Computed values

| formula | space group | system | functional | remark | result |
|---|---|---|---|---|---|
| SrCaMn₂O₆ | Pmn2₁ | - | DFT-HSE06 | - | enthalpy of formation -2.26 eV/atom |
| ZnAl2As2Te | Cmc21 | carriers: holes | HSE06 with spin-orbit coupling where it matters, averaged at 300 K, over all directions | - | HSE06 mean hole effective mass mh* 0.49 m0 |
| Rb₂LiAlAs₂ | Ibam | (0 1 0)-oriented surface | r2SCAN+rVV10 | - | semilocal IP 1.70 eV; χ (semilocal DFT) -0.51 eV |
| Mn4Ni7Ge6 | Im-3m | (111) surface, slab: large | RPBE | - | DFT (RPBE) adsorption energy for H* -0.38 eV; E_ads of CH₃ (RPBE) 1.01 eV; RPBE ΔΔE_ads (H − CH₃) -1.38 eV |
| Rb₂SnO₂ | P2₁2₁2₁ | - | DFT-HSE06 | - | calculated electronic band gap 3.03 eV |
| Bi₁₂AlO₂₀ | I23 | - | r2SCAN+rVV10 | with most of the surface rearranged | elongation of the Wulff shape 1; ECS flatness 1; area fraction of the dominant facet family in the Wulff shape 39 %; ⟨γ⟩_Wulff 0.65 J m-2; 5 nm particle formation energy -1.384 eV/atom; sphericity of the equilibrium crystal shape 0.97 |
| CuAl₄P₇ | I4₁/a | - | r2SCAN+rVV10 | - | ⟨γ⟩_Wulff 1.00 J m-2; area fraction of the dominant facet family in the Wulff shape 39 %; ECS flatness 1.18; elongation of the Wulff shape 1; sphericity of the equilibrium crystal shape 0.95; 5 nm particle formation energy -0.263 eV/atom |
| Sr₂Mg₄SbAs₃ | P3̄m1 | - | r2SCAN+rVV10 | - | enthalpy of formation -1.08 eV/atom |
| ZnBeSe2 | Pmn21 | - | HSEsol | - | calculated minimum direct band gap 3.43 eV; calculated band gap with SOC 3.34 eV; density 4.97 g/cc; energy above the convex hull of competing phases 29 meV atom⁻¹ |
| CsRbTaVN₄ | I4̄ | - | DFT-r2SCAN | - | net spin moment 0.00 μB per atom |
| AgCu2O4 | P21 | (101) surface | DFT-r2SCAN | - | surface energy σ 0.96 J m-2 |
| CuAlHf₂N₄ | P3m1 | - | derived from r2SCAN, and from the RPA on the lowest face (on RPBE's orbitals, with r2SCAN's relaxation) | - | Griffith fracture toughness (RPA) 0.86 MPa √m |
| Si₅O₄Se₆ | I4̄ | - | PBEsol's bands and phonons, by Fröhlich's formula | - | Fröhlich parameter max(αe, αh) 2.1 |
| AgAlP₂S₆ | C2 | - | DFT-r2SCAN | - | atomic volume 21.3 Å³ per atom |
| inverse spinel manganese gallium oxide | P4₁22 | (1 1 0)-oriented surface | r2SCAN+U | - | ionisation energy 5.24 eV |
| Sr₃Al₂O₅Te | P4/mmm | - | DFT-r2SCAN | - | atomic volume 15.1 Å³ per atom |
| Li₃La₄CuO₄Te₄ | P4̄2m | - | DFT-r2SCAN | - | density 5.92 g/cc; energy above the convex hull of competing phases 2 meV atom⁻¹; crystal binding energy relative to isolated atoms 5.21 eV/atom |
| GaIrO₄ | Cmmm | - | DFT-r2SCAN | - | largest atomic magnetic moment 0.70 μB; magnetization 0.00 T; spin polarization ratio at the Fermi energy (absolute value) 0.00 %; lowest energy among non-FM spin configurations, referenced to FM -68 meV per magnetic atom |
| Hg3ZnTe4 | I-42m | - | r2SCAN+rVV10 | - | enthalpy of formation -0.25 eV/atom |
| Li₂Ru₄Ga₃ | I4/mmm | - | r2SCAN+rVV10 | - | largest atomic magnetic moment 1.07 μB; magnetization 0.00 T; spin polarization ratio at the Fermi energy (absolute value) 0.00 %; lowest energy among non-FM spin configurations, referenced to FM -15 meV per magnetic atom |
| CrV₂O₅ | Cmcm | (1 1 0)-oriented surface | DFT-r2SCAN | - | surface energy σ 0.99 J m-2 |
| TiTaOs2 | Fm-3m | (211) surface | DFT-r2SCAN | - | surface energy σ 2.80 J m-2 |
| Bi₄GeSe₇ | P3̄m1 | neutral missing Se atom, Se-rich | r2SCAN+D4 | - | defect formation enthalpy ΔHf 1.81 eV |
| Si₃P₄ | Pmn2₁ | (1 0 0)-oriented surface | DFT-r2SCAN | - | surface energy σ 0.95 J m-2 |
| Ir₃Si | I4/mcm | (1 0 1)-oriented surface | DFT-r2SCAN | - | workfunction 5.10 eV |
| SrLaCrO₄ | I4mm | neutral missing O atom, O-rich | r2SCAN+U | - | defect formation enthalpy ΔHf 5.52 eV |
| MnSn₃O₈ | Pmmm | - | r2SCAN+rVV10 | - | bulk modulus B 219 GPa |
| Ti₂Ge | I4/mmm | - | DFT-r2SCAN | - | bulk modulus B 130 GPa |
| Cr₈MnNi₃ | C2/m | - | DFT-r2SCAN | - | shear modulus 92 GPa; elastic modulus (E) 222 GPa |
| Ni₂AlP | P2₁/c | - | DFT-r2SCAN | - | bulk modulus B 163 GPa |
| SnGeO₄ | P2₁/c | - | DFT-r2SCAN | - | atomic volume 10.7 Å³ per atom |
| CsCaPO4 | I-4 | - | DFT-r2SCAN | - | enthalpy of formation -2.75 eV/atom |